Computed values

Q: What does ωB97M-V//ωB97X-D3(BJ) give for the gas-phase ligand-exchange reaction HfH3F + SiH4 → HfH4 + SiH3F?
A: The Eckart tunneling factor at the highest transition state (100 °C) is 1, the Eckart tunneling factor at the highest transition state (200 °C) is 1, the Eckart tunneling factor at the highest transition state (300 °C) is 1 and the Eckart tunneling factor at the highest transition state (400 °C) is 1.

Task: estimate the ωB97M-V//ωB97X-D3(BJ) result for the protolytic ligand exchange Al(CH3CH(CH3)O)(CH3)2 + HBr → Al(CH3CH(CH3)O)(CH3)Br + CH4 in the gas phase.
Answer: Eckart tunneling factor at the highest transition state (100 °C) 1.2, Eckart tunneling factor at the highest transition state (200 °C) 1.1, Eckart tunneling factor at the highest transition state (300 °C) 1.1 and Eckart tunneling factor at the highest transition state (400 °C) 1.1

Q: What does ωB97M-V//ωB97X-D3(BJ) give for the abstraction reaction IrH(CO)4 + NH2 → Ir(CO)4 + NH3 in the gas phase?
A: The Eckart tunneling factor at the highest transition state (100 °C) is 1, the Eckart tunneling factor at the highest transition state (200 °C) is 1, the Eckart tunneling factor at the highest transition state (300 °C) is 1 and the Eckart tunneling factor at the highest transition state (400 °C) is 1.

Task: estimate the ωB97M-V//ωB97X-D3(BJ) result for the vapor-phase conversion of Pt(CH2CHCH2)2 into PtH(CH2CHCH2)2(GeH3) via GeH4 oxidative addition.
Answer: Eckart tunneling factor at the highest transition state (100 °C) 1, Eckart tunneling factor at the highest transition state (200 °C) 1, Eckart tunneling factor at the highest transition state (300 °C) 1 and Eckart tunneling factor at the highest transition state (400 °C) 1

Q: What does ωB97M-V//ωB97X-D3(BJ) give for the gas-phase ligand exchange MoO2(acac)2 + SiH3N(CH3)2 → MoO2(N(CH3)2)(acac) + SiH3OC(CH3)(CHC(CH3)(O)) (acac: acetylacetonate)?
A: The Eckart tunneling factor at the highest transition state (100 °C) is 1, the Eckart tunneling factor at the highest transition state (200 °C) is 1, the Eckart tunneling factor at the highest transition state (300 °C) is 1 and the Eckart tunneling factor at the highest transition state (400 °C) is 1.

Task: estimate the ωB97M-V//ωB97X-D3(BJ) result for the gas-phase proton-transfer reaction SiHI2OH + H2O → SiI2(OH)2 + H2.
Answer: Eckart tunneling factor at the highest transition state (100 °C) 4.7, Eckart tunneling factor at the highest transition state (200 °C) 2.3, Eckart tunneling factor at the highest transition state (300 °C) 1.7 and Eckart tunneling factor at the highest transition state (400 °C) 1.5

Task: estimate the ωB97M-V//ωB97X-D3(BJ) result for the gas-phase abstraction Rh(EtCp)(cod) + CH3 → Rh(cyclo[C(CH2CH2)CHCHCHCH])(cod) + CH4 (cod: 1,5-cyclooctadiene).
Answer: Eckart tunneling factor at the highest transition state (100 °C) 15, Eckart tunneling factor at the highest transition state (200 °C) 4.6, Eckart tunneling factor at the highest transition state (300 °C) 2.7 and Eckart tunneling factor at the highest transition state (400 °C) 2.1

Q: What does ωB97M-V//ωB97X-D3(BJ) give for the gas-phase protolysis Ti(N(CH3)2)4 + (CH3)2NNH2 → Ti(CH3N(CH3)NH)(N(CH3)2)3 + HN(CH3)2?
A: The Eckart tunneling factor at the highest transition state (100 °C) is 2.6, the Eckart tunneling factor at the highest transition state (200 °C) is 1.8, the Eckart tunneling factor at the highest transition state (300 °C) is 1.5 and the Eckart tunneling factor at the highest transition state (400 °C) is 1.3.

Q: What does ωB97M-V//ωB97X-D3(BJ) give for the gas-phase protolysis MoH2Cp2 + H2O2 → MoH(OOH)Cp2 + H2?
A: The Eckart tunneling factor at the highest transition state (100 °C) is 1.8, the Eckart tunneling factor at the highest transition state (200 °C) is 1.4, the Eckart tunneling factor at the highest transition state (300 °C) is 1.3 and the Eckart tunneling factor at the highest transition state (400 °C) is 1.2.

Q: What does ωB97M-V//ωB97X-D3(BJ) give for the gas-phase proton-transfer reaction GaHF2 + H2 → GaH2F + HF?
A: The Eckart tunneling factor at the highest transition state (100 °C) is 2.2, the Eckart tunneling factor at the highest transition state (200 °C) is 1.6, the Eckart tunneling factor at the highest transition state (300 °C) is 1.4 and the Eckart tunneling factor at the highest transition state (400 °C) is 1.3.

Q: What does ωB97M-V//ωB97X-D3(BJ) give for the gas-phase protolysis MnCp2 + HI → MnCpI + CpH?
A: The Eckart tunneling factor at the highest transition state (100 °C) is 1, the Eckart tunneling factor at the highest transition state (200 °C) is 1, the Eckart tunneling factor at the highest transition state (300 °C) is 1 and the Eckart tunneling factor at the highest transition state (400 °C) is 1.

Task: estimate the ωB97M-V//ωB97X-D3(BJ) result for the gas-phase ligand exchange PtF6 + TiCl4 → PtClF5 + TiCl3F.
Answer: Eckart tunneling factor at the highest transition state (100 °C) 1, Eckart tunneling factor at the highest transition state (200 °C) 1, Eckart tunneling factor at the highest transition state (300 °C) 1 and Eckart tunneling factor at the highest transition state (400 °C) 1